Within r²SCAN, orthorhombic Nb8InHgAl2C4 [Imm2, no. 44] is found to have a mean distance from In to its 12 nearest neighbours of 3.098 Å.